At the r2SCAN+rVV10 level, U2NSe2 [Pnma] shows a net magnetization of 1.00 μB/atom.
According to r2SCAN, UO2 (urania) [Cmce, no. 64] has a net magnetization of 0.67 μB/atom.
At the r2SCAN level, BaSi2S5 [P31m] shows a net magnetization of 0.00 μB/atom.
According to r2SCAN, Rb2TaIBr6 [Fd-3m] has a net magnetization of 0.00 μB/atom.
At the r2SCANh level, 2H-tungsten sulfoselenide shows a net magnetization of 0.00 μB/atom.
At the r2SCAN+rVV10 level, Ca3PCl3 perovskite shows a net magnetization of 0.00 μB/atom.
At the PBE level, La2WO6 [I-42m, no. 121] shows a net magnetization of 0.00 μB/atom.
At the HSEsol level, Ba3Ge7S17 [P1, no. 1] shows a net magnetization of 0.00 μB/atom.
At the r2SCAN+rVV10 level, KCaAu2Sb2 [P-3m1, no. 164] shows a net magnetization of 0.00 μB/atom.
At the r2SCANh level, PtSiS [P21] shows a net magnetization of 0.00 μB/atom.
At the PBE level, Na2PtH4 [I4/mmm, no. 139] shows a net magnetization of 0.00 μB/atom.
At the PBE level, zeta-Ta4C3 shows a net magnetization of 0.00 μB/atom.